DFT results

Formula  Space group  Case  Theory  Cleavage energy Ecl [J m⁻²]
Al2PCl  Pmn21  sheet, 2 layers  RPBE+D3  0.12